Computed values

formula & system & theory & remark & result \\
\hline
sublimation Ag4(C10H17N2)4(s) → Ag4(C10H17N2)4(g) (C10H17N2 has SMILES CC1(C)CC2CC(C)(C)[N-]C2=N1) & molecular crystal, space group Fddd, 2 formula units per primitive cell, an ordered model of a disordered crystal & r2SCAN+rVV10//rev-vdW-DF2 & the same calculation in rev-vdW-DF2 missed its lab check on differences between like compounds & sublimation energy at 0 K without ZPE 236.7 kJ/mol; solid-to-gas enthalpy change at 298 K 232.4 kJ/mol \\
sublimation 1/2 Ga2(C7H16NO)2(tBu)4(s) → GaC15H34NO(g) (C7H16NO has SMILES CC(C)(C)NCCC[O-]) & molecular crystal, space group C2/c, 4 formula units per primitive cell, an ordered model of a disordered crystal & PBE0-D4//rev-vdW-DF2 & the same calculation in rev-vdW-DF2 missed its lab check on differences between like compounds & sublimation energy at 0 K without ZPE 108.7 kJ/mol; ΔH_subl at 298 K (est., static energy less 2RT) 103.8 kJ/mol \\
crystalline Cr(C4H6)(CO)4, with C4H6 given by the SMILES C=CC=C & molecular crystal, space group P-1, 2 formula units per primitive cell & r2SCAN+rVV10//rev-vdW-DF2 & the same calculation in rev-vdW-DF2 missed its lab check on differences between like compounds & sublimation energy at 0 K without ZPE 92.9 kJ/mol; solid-to-gas enthalpy change at 298 K 87.3 kJ/mol \\
solid Y(C12H24N3)3 (C12H24N3 has SMILES CC(C)N=C([N-]C(C)C)N1CCCCC1) & molecular crystal, space group P-1, 2 formula units per primitive cell, hypothetical packing copied from the Ce analogue & PBE0-D4//rev-vdW-DF2 & the same calculation in rev-vdW-DF2 missed its lab check on differences between like compounds & sublimation energy at 0 K without ZPE 145.6 kJ/mol; ΔH_subl at 298 K (est., static energy less 2RT) 140.6 kJ/mol; static sublimation energy (D4 dispersion term only) 184.0 kJ/mol \\
solid Ga2(C8H5F3NO)2(OtBu)4 (C8H5F3NO has SMILES [O-]C(=Cc1ccccn1)C(F)(F)F) & molecular crystal, space group P21/c, 4 formula units per primitive cell, hypothetical packing copied from the Al analogue & r2SCAN+rVV10//rev-vdW-DF2 & the same calculation in rev-vdW-DF2 missed its lab check on differences between like compounds & sublimation energy at 0 K without ZPE 177.9 kJ/mol; ΔH_subl at 298 K (est., static energy less 2RT) 172.9 kJ/mol \\
solid Mn(hmds)2(thf)2 & molecular crystal, space group P21/c, 4 formula units per primitive cell & rev-vdW-DF2 & this method missed its lab check on differences between like compounds; this functional's sublimation energies depend on the pseudopotentials & sublimation energy at 0 K without ZPE 153.4 kJ/mol; ΔH_subl at 298 K (est., static energy less 2RT) 148.4 kJ/mol; E_coh (relative to isolated molecules at the in-crystal geometry) 163.2 kJ/mol; single-molecule energy change on optimisation in vacuo from the solid-state geometry -9.8 kJ/mol \\
solid Cr(C15H39N4Si3) (C15H39N4Si3 has SMILES C[Si](C)(C)[N-]CCN(CC[N-][Si](C)(C)C)CC[N-][Si](C)(C)C) & molecular crystal, space group P21/c, 4 formula units per primitive cell & r2SCAN+rVV10//rev-vdW-DF2 & the same calculation in rev-vdW-DF2 missed its lab check on differences between like compounds & sublimation energy at 0 K without ZPE 118.8 kJ/mol; ΔH_subl at 298 K (est., static energy less 2RT) 113.8 kJ/mol \\
sublimation Al2(CH2SiMe3)4(OSiMe3)2(s) → Al2(CH2SiMe3)4(OSiMe3)2(g) (CH2SiMe3 has SMILES C[Si](C)(C)[CH2-]) & molecular crystal, space group P-1, 2 formula units per primitive cell, hypothetical packing copied from the In analogue & PBE0-D4//rev-vdW-DF2 & the same calculation in rev-vdW-DF2 missed its lab check on differences between like compounds & sublimation energy at 0 K without ZPE 138.5 kJ/mol; ΔH_subl at 298 K (est., static energy less 2RT) 133.6 kJ/mol; static sublimation energy (D4 dispersion term only) 162.8 kJ/mol \\
solid Mn(C17H29)(C13H23) (C17H29 has SMILES CC(C)(C)c1cc(C(C)(C)C)[c-](C(C)(C)C)c1, C13H23 has SMILES C=C(C=C([CH2-])C(C)(C)C)C(C)(C)C) & molecular crystal, space group P21/c, 4 formula units per primitive cell & r2SCAN-D4//rev-vdW-DF2 & the same calculation in rev-vdW-DF2 missed its lab check on differences between like compounds & sublimation energy at 0 K without ZPE 133.3 kJ/mol; ΔH_subl at 298 K (est., static energy less 2RT) 128.3 kJ/mol; static sublimation energy (D4 dispersion term only) 102.7 kJ/mol \\
the sublimation K4(OSiMe3)4(s) → K4(OSiMe3)4(g) & molecular crystal, space group F-43c, 2 formula units per primitive cell & r2SCAN+rVV10//rev-vdW-DF2 & the same calculation in rev-vdW-DF2 missed its lab check on differences between like compounds & sublimation energy at 0 K without ZPE 194.6 kJ/mol; solid-to-gas enthalpy change at 298 K 187.5 kJ/mol \\
sublimation 1/3 Ag3(C5ClF6N2)3(s) → AgC5ClF6N2(g) (C5ClF6N2 has SMILES FC(F)(F)c1n[n-]c(C(F)(F)F)c1Cl) & molecular crystal, space group Pbca, 8 formula units per primitive cell, an ordered model of a disordered crystal & r2SCAN-D4//rev-vdW-DF2 & the same calculation in rev-vdW-DF2 missed its lab check on differences between like compounds & sublimation energy at 0 K without ZPE 265.1 kJ/mol; ΔH_subl at 298 K (est., static energy less 2RT) 260.1 kJ/mol \\
solid Y(C17H29)(C8H8) & molecular crystal, space group P21/c, 4 formula units per primitive cell & PBE0-D4//rev-vdW-DF2 & the same calculation in rev-vdW-DF2 missed its lab check on differences between like compounds & sublimation energy at 0 K without ZPE 109.1 kJ/mol; ΔH_subl at 298 K (est., static energy less 2RT) 104.1 kJ/mol; static sublimation energy (D4 dispersion term only) 133.5 kJ/mol \\
solid Ni(tBu-dad)2 & molecular crystal, space group P21/c & rev-vdW-DF2 & this method missed its lab check on differences between like compounds; this functional's sublimation energies depend on the pseudopotentials & sublimation energy at 0 K without ZPE 127.5 kJ/mol; solid-to-gas enthalpy change at 298 K 124.7 kJ/mol; E_coh (relative to isolated molecules at the in-crystal geometry) 129.1 kJ/mol; single-molecule energy change on optimisation in vacuo from the solid-state geometry -1.6 kJ/mol \\
solid Al(CNtBu)(tBu)3 & molecular crystal, space group P21/c, 8 formula units per primitive cell & r2SCAN+rVV10//rev-vdW-DF2 & the same calculation in rev-vdW-DF2 missed its lab check on differences between like compounds & sublimation energy at 0 K without ZPE 118.9 kJ/mol; ΔH_subl at 298 K (est., static energy less 2RT) 113.9 kJ/mol \\
the sublimation 1/2 Yb2(C5H5)4(NH2)2(s) → YbC10H12N(g) & molecular crystal, space group I222 & r2SCAN+rVV10//rev-vdW-DF2 & the same calculation in rev-vdW-DF2 missed its lab check on differences between like compounds & sublimation energy at 0 K without ZPE 216.0 kJ/mol; solid-to-gas enthalpy change at 298 K 207.7 kJ/mol \\
solid Zr(C7H15N2O)4 (C7H15N2O has SMILES CCN(C)C([O-])=NC(C)C) & molecular crystal, space group P21/c, 4 formula units per primitive cell, hypothetical packing copied from the Hf analogue & r2SCAN-D4//rev-vdW-DF2 & the same calculation in rev-vdW-DF2 missed its lab check on differences between like compounds & sublimation energy at 0 K without ZPE 157.0 kJ/mol; ΔH_subl at 298 K (est., static energy less 2RT) 152.1 kJ/mol; static sublimation energy (D4 dispersion term only) 109.9 kJ/mol \\
solid V(C8H11)2 (C8H11 has SMILES CC1(C)C=C[CH-]C=C1) & molecular crystal, space group P21/c, 4 formula units per primitive cell & rev-vdW-DF2 & this method missed its lab check on differences between like compounds; this functional's sublimation energies depend on the pseudopotentials & sublimation energy at 0 K without ZPE 95.9 kJ/mol; ΔH_subl at 298 K (est., static energy less 2RT) 91.0 kJ/mol; E_coh (relative to isolated molecules at the in-crystal geometry) 97.1 kJ/mol; single-molecule energy change on optimisation in vacuo from the solid-state geometry -1.2 kJ/mol \\
solid Ga(iPr-guan)2Cl & molecular crystal, space group P21/c, 4 formula units per primitive cell, hypothetical packing copied from the Al analogue & rev-vdW-DF2 & this method missed its lab check on differences between like compounds; this functional's sublimation energies depend on the pseudopotentials & sublimation energy at 0 K without ZPE 142.7 kJ/mol; ΔH_subl at 298 K (est., static energy less 2RT) 137.7 kJ/mol; E_coh (relative to isolated molecules at the in-crystal geometry) 153.5 kJ/mol; single-molecule energy change on optimisation in vacuo from the solid-state geometry -10.8 kJ/mol \\
solid Ti(C9H15N2)(C5H5)Cl2 (C9H15N2 has SMILES CC(C)c1cc(C(C)C)[n-]n1) & molecular crystal, space group P21/c, 12 formula units per primitive cell & rev-vdW-DF2 & this method missed its lab check on differences between like compounds; this functional's sublimation energies depend on the pseudopotentials & sublimation energy at 0 K without ZPE 128.9 kJ/mol; ΔH_subl at 298 K (est., static energy less 2RT) 123.9 kJ/mol; E_coh (relative to isolated molecules at the in-crystal geometry) 138.7 kJ/mol; single-molecule energy change on optimisation in vacuo from the solid-state geometry -9.8 kJ/mol \\
solid Hf(C5H9N2)4 (C5H9N2 has SMILES CC(=N)C=C(C)[NH-]) & molecular crystal, space group P21/c, 8 formula units per primitive cell, hypothetical packing copied from the Zr analogue & rev-vdW-DF2 & this method missed its lab check on differences between like compounds; this functional's sublimation energies depend on the pseudopotentials & sublimation energy at 0 K without ZPE 168.4 kJ/mol; ΔH_subl at 298 K (est., static energy less 2RT) 163.4 kJ/mol; E_coh (relative to isolated molecules at the in-crystal geometry) 178.7 kJ/mol; single-molecule energy change on optimisation in vacuo from the solid-state geometry -10.3 kJ/mol \\
solid La(C9H19N2)(C5Me5)2 (C9H19N2 has SMILES CCC(=NC(C)C)[N-]C(C)C) & molecular crystal, space group P21/c, 4 formula units per primitive cell, hypothetical packing copied from the Y analogue & rev-vdW-DF2 & this method missed its lab check on differences between like compounds; this functional's sublimation energies depend on the pseudopotentials & sublimation energy at 0 K without ZPE 151.7 kJ/mol; ΔH_subl at 298 K (est., static energy less 2RT) 146.8 kJ/mol; E_coh (relative to isolated molecules at the in-crystal geometry) 158.2 kJ/mol; single-molecule energy change on optimisation in vacuo from the solid-state geometry -6.5 kJ/mol \\
solid Cr(C10H12O)(CO)3 (C10H12O has SMILES OC1CCCc2ccccc21) & molecular crystal, space group P21/c, 8 formula units per primitive cell & r2SCAN-D4//rev-vdW-DF2 & the same calculation in rev-vdW-DF2 missed its lab check on differences between like compounds & sublimation energy at 0 K without ZPE 125.5 kJ/mol; ΔH_subl at 298 K (est., static energy less 2RT) 120.5 kJ/mol; static sublimation energy (D4 dispersion term only) 62.4 kJ/mol \\
solid Fe(C7H8BO2)(C5H5) (C7H8BO2 has SMILES c1cc[c-](B2OCCO2)c1) & molecular crystal, space group P212121, 4 formula units per primitive cell & rev-vdW-DF2 & this method missed its lab check on differences between like compounds; this functional's sublimation energies depend on the pseudopotentials & sublimation energy at 0 K without ZPE 114.3 kJ/mol; solid-to-gas enthalpy change at 298 K 108.2 kJ/mol; E_coh (relative to isolated molecules at the in-crystal geometry) 117.3 kJ/mol; single-molecule energy change on optimisation in vacuo from the solid-state geometry -3.0 kJ/mol \\
solid Ru(C5Me5)(CO)2Cl & molecular crystal, space group P-1, 2 formula units per primitive cell, an ordered model of a disordered crystal & rev-vdW-DF2 & this method missed its lab check on differences between like compounds; this functional's sublimation energies depend on the pseudopotentials & sublimation energy at 0 K without ZPE 117.0 kJ/mol; solid-to-gas enthalpy change at 298 K 111.9 kJ/mol; E_coh (relative to isolated molecules at the in-crystal geometry) 120.5 kJ/mol; single-molecule energy change on optimisation in vacuo from the solid-state geometry -3.5 kJ/mol \\
solid Ca(C11H14F6NO3)2 (C11H14F6NO3 has SMILES CCOCCOCCN=C(C=C([O-])C(F)(F)F)C(F)(F)F) & molecular crystal, space group P21, 4 formula units per primitive cell, hypothetical packing copied from the Ba analogue & r2SCAN+rVV10//rev-vdW-DF2 & the same calculation in rev-vdW-DF2 missed its lab check on differences between like compounds & sublimation energy at 0 K without ZPE 159.9 kJ/mol; ΔH_subl at 298 K (est., static energy less 2RT) 154.9 kJ/mol \\
solid Cr(C7H5N)2 (C7H5N has SMILES N#Cc1ccccc1) & molecular crystal, space group P21/c, 4 formula units per primitive cell & r2SCAN+rVV10//rev-vdW-DF2 & the same calculation in rev-vdW-DF2 missed its lab check on differences between like compounds & sublimation energy at 0 K without ZPE 138.5 kJ/mol; solid-to-gas enthalpy change at 298 K 132.8 kJ/mol \\
solid Al(C13H25N2)(C4H9)2 (C13H25N2 has SMILES CC(=CC(C)=NC(C)(C)C)[N-]C(C)(C)C, C4H9 has SMILES [CH2-]C(C)C) & molecular crystal, space group P21/c, 4 formula units per primitive cell & r2SCAN-D4//rev-vdW-DF2 & the same calculation in rev-vdW-DF2 missed its lab check on differences between like compounds & sublimation energy at 0 K without ZPE 118.0 kJ/mol; ΔH_subl at 298 K (est., static energy less 2RT) 113.1 kJ/mol; static sublimation energy (D4 dispersion term only) 83.7 kJ/mol \\
solid Zr(C11H19O2)4 (C11H19O2 has SMILES CC(C)C(=O)C=C([O-])CC(C)(C)C) & molecular crystal, space group C2/c, 2 formula units per primitive cell, hypothetical packing copied from the Hf analogue & PBE0-D4//rev-vdW-DF2 & the same calculation in rev-vdW-DF2 missed its lab check on differences between like compounds & sublimation energy at 0 K without ZPE 161.2 kJ/mol; solid-to-gas enthalpy change at 298 K 159.1 kJ/mol; static sublimation energy (D4 dispersion term only) 201.3 kJ/mol \\
sublimation 1/2 In2(C12H26N2O2)2(Me)2(s) → InC13H29N2O2(g) (C12H26N2O2 has SMILES CN(C)CCN(CC(C)(C)[O-])CC(C)(C)[O-]) & molecular crystal, space group P21/c, 2 formula units per primitive cell, hypothetical packing copied from the Al analogue & PBE0-D4//rev-vdW-DF2 & the same calculation in rev-vdW-DF2 missed its lab check on differences between like compounds & sublimation energy at 0 K without ZPE 141.5 kJ/mol; ΔH_subl at 298 K (est., static energy less 2RT) 136.6 kJ/mol \\
solid Fe(C5H4Br)2 (C5H4Br has SMILES Brc1ccc[cH-]1) & molecular crystal, space group P21, 2 formula units per primitive cell & rev-vdW-DF2 & this method missed its lab check on differences between like compounds; this functional's sublimation energies depend on the pseudopotentials & sublimation energy at 0 K without ZPE 100.1 kJ/mol; solid-to-gas enthalpy change at 298 K 95.7 kJ/mol; E_coh (relative to isolated molecules at the in-crystal geometry) 104.5 kJ/mol; single-molecule energy change on optimisation in vacuo from the solid-state geometry -4.3 kJ/mol \\
solid Cr(C7H8)(C7H5N) (C7H8 has SMILES Cc1ccccc1, C7H5N has SMILES N#Cc1ccccc1) & molecular crystal, space group Pbca, 8 formula units per primitive cell & r2SCAN-D4//rev-vdW-DF2 & the same calculation in rev-vdW-DF2 missed its lab check on differences between like compounds & sublimation energy at 0 K without ZPE 103.7 kJ/mol; solid-to-gas enthalpy change at 298 K 98.1 kJ/mol; static sublimation energy (D4 dispersion term only) 61.3 kJ/mol \\
solid Hf(C12H28N2Si2)2 (C12H28N2Si2 has SMILES C[Si](C)(C)[N-]C1CCCCC1[N-][Si](C)(C)C) & molecular crystal, space group P31, 3 formula units per primitive cell, hypothetical packing copied from the Zr analogue & r2SCAN+rVV10//rev-vdW-DF2 & the same calculation in rev-vdW-DF2 missed its lab check on differences between like compounds & sublimation energy at 0 K without ZPE 146.0 kJ/mol; ΔH_subl at 298 K (est., static energy less 2RT) 141.1 kJ/mol \\